Simulation summary

PBE predicts that WZ AlAs has a calculated band gap of 1.70 eV. Experiment gives AlAs (F-43m) a band gap of 2.2 eV (0 K).